DFT results

wurtzite GaN in P63mc, B on Ga's site next to interstitial Ga, charge 0, spin 1/2, about Cs symmetry, nucleus: Ga with 3 N at 1.93 to 1.95 Å and 1 B at 2.02 Å, 2.74 Å from the atom with the most spin | PBEsol on HSE06 geometries (remark: the isotropic part lacks core polarization) | isotropic ⁶⁹Ga hyperfine coupling a 857 MHz | axial ⁶⁹Ga hyperfine coupling b (A∥ = a + 2b) 57.0 MHz
3C-gallium phosphide, oxygen-for-phosphorus substitution complexed with a sulfur-for-phosphorus substitution, charge +1, spin 1/2, about Cs symmetry, nucleus: Ga with 2 P at 2.37 Å and 1 S at 2.46 Å, with the most spin | PBEsol on HSE06 geometries (remark: this charge is never the stable one; the isotropic part lacks core polarization) | isotropic ⁶⁹Ga hyperfine coupling a 2106 MHz | axial ⁶⁹Ga hyperfine coupling b (A∥ = a + 2b) 64.8 MHz
ZB gallium arsenide, zinc-for-gallium substitution complexed with an arsenic-site vacancy, charge -1, spin 1/2, about Cs symmetry, nucleus: Ga with 3 As at 2.49 Å, with the most spin | HSE06 hybrid DFT (remark: this charge is never the stable one; the isotropic part lacks core polarization) | isotropic ⁶⁹Ga hyperfine coupling a 2205 MHz | axial ⁶⁹Ga hyperfine coupling b (A∥ = a + 2b) 68.3 MHz
β-Ga2O3 in C2/m, S on O's site next to Zn on Ga's site, charge 0, spin 1/2, on the Ga site with 4 O at a mean 1.84 Å and the O site with 3 Ga at a mean 1.91 Å, about Cs symmetry, nucleus: Ga with 5 O at 1.94 to 2.12 Å and 1 S at 2.32 Å, 2.32 Å from the atom with the most spin, mean of 2 alike | PBEsol on HSE06 geometries (remark: this charge is never the stable one; the isotropic part lacks core polarization) | isotropic ⁶⁹Ga hyperfine coupling a -45.5 MHz | axial ⁶⁹Ga hyperfine coupling b (A∥ = a + 2b) -0.54 MHz